Calculated properties

We ran r²SCAN on Mg2Cd8S6TeSe3 [Pm] and found that its conduction-band effective mass is 0.16 m0.

When Cd4N2Se [Cmcm] is calculated with PBEsol, the ΔE_f is 0.3 eV atom⁻¹.